Computed values

An O atom (bonded to 2 In and 1 Zn; 2.89 Å from the defect) at an O vacancy holding one H (charge -1; as H on metal; the missing O was bonded to 3 In and 1 Ga; nearest metals In at 1.6 Å, In at 1.8 Å, In at 2.2 Å, Zn at 3.5 Å and Ga at 3.6 Å) in amorphous InGaZnO4 was studied in HSE06 on r²SCAN geometries (remark: such values missed their lab check; a learned potential made the glass; metals trap two of the electrons, and in HSE06 such forms are almost never as stable as charge +1), where its nuclear quadrupole coupling constant C_Q of ¹⁷O equals 5.32 MHz.